Calculated properties

formula  case  theory  remark  E<sub>vac</sub> − E<sub>VBM</sub> [eV]
HfSe<sub>2</sub>  two-dimensional crystal, two layers, parallel, Se over Se  DFT-LDA  -  6.44
PtSSe  two-dimensional crystal, two layers, parallel, Se over Se  DFT-LDA  doubtful  5.63
GeSe  two-dimensional crystal, two layers, turned 180°, Ge over a hollow  rev-vdW-DF2  doubtful  5.82
PtS<sub>2</sub>  two-dimensional crystal  MS2  -  6.60
ZrS<sub>2</sub>  two-dimensional crystal, two layers, parallel, S over S  HSE06 hybrid DFT  -  7.04
PbHgTe<sub>2</sub>  two-dimensional crystal  HSE06 hybrid DFT  doubtful: the k-mesh, or the interpolation on it, may be too coarse  5.61
CdBr<sub>2</sub>  two-dimensional crystal  rev-vdW-DF2  -  7.37
BiSbSTe2  sheet  r2SCAN+D3(BJ)  doubtful  6.26